Simulation summary

## bare Ru(0001) versus hydroxylated monoclinic ZrO2(-111), with 4.5 bridging OH per nm², initial uptake of bis(ethylcyclopentadienyl)ruthenium after the inhibitor butanal (100 Pa; a full layer wherever it stays), precursor at 10 Pa
transition-state theory on rev-vdW-DF2//r2SCAN+rVV10 (no better than guessing on published processes) results
remark: this method missed its lab check on sticking probabilities; first steps on ideal surfaces, not a film's selectivity; this approach missed its lab check on selectivity; uptake on Ru(0001) is rough; uptake on ZrO2 is rough
log10 of the uptake rate ratio of Ru(0001) to ZrO2 at 150 °C: 2.6
log10 of the uptake rate ratio of Ru(0001) to ZrO2 at 250 °C: 2.2
log10 of the uptake rate ratio of Ru(0001) to ZrO2 at 350 °C: 1.9